DFT results

ordered ZnSe0.25S0.75 (space group Pmn2_1, No. 31) was studied in HSEsol, where its formation energy equals -0.9 eV/atom.
Within r2SCAN meta-GGA, TiMo7(112) surface (space group P4/mmm, No. 123) is found to have a surface energy of 3.0 J/m2.
MgGeAs2(116) surface (space group I-42d, No. 122) was studied in r2SCAN+rVV10, where its surface energy equals 0.8 J/m2.
Ti2ReTc (space group Fm-3m, No. 225) was studied in r2SCAN meta-GGA, where its bulk modulus equals 230 GPa.
CuIn2PSe2 (space group I-4m2, No. 119) was studied in Boltzmann equation in the hybrid HSE06, where its share of the lattice thermal conductivity that is tunnelling between modes at 300 K by the Boltzmann equation in HSE06 equals 1.03 %, its ratio of the best direction's lattice thermal conductivity to the worst's at 300 K by the Boltzmann equation in HSE06 equals 1.44, its lattice thermal conductivity in its worst direction at 300 K by the Boltzmann equation in HSE06 equals 6.13 W/(m K), its mean width of the phonons, as a share of their frequency, at 300 K by the Boltzmann equation in HSE06 equals 2.47 % and its mean lattice thermal conductivity in HSE06 at 300 K equals 7.92 W/(m K).
Ba2Cd3Bi4 (space group Cmce, No. 64) was studied in G0W0 from r2SCAN, where its narrowing of the bands at the Fermi level by G0W0 from r2SCAN equals -2 %, its occupied bandwidth by G0W0 from r2SCAN equals 5.31 eV and its quasiparticle weight Z at the Fermi level by G0W0 from r2SCAN equals 0.707.
Pb2Ti3O8 (space group C2/m, No. 12) was studied in r2SCAN with independent particles and HSE06's gap, at long wavelengths, where its long-wave birefringence by independent particles equals 0.106 and its long-wave refractive index by independent particles equals 2.25.
Cs3ErO3 (space group C2/m, No. 12) was studied in r2SCAN+rVV10, where its formation energy equals -2.2 eV/atom.